{"compound": "Zr2SeS", "space_group": "Imma", "method": "DFT (r2SCAN)", "remark": "doubtful", "energy of mixing from ZrS and ZrSe in the P4/nmm structure [meV/atom]": 24.56}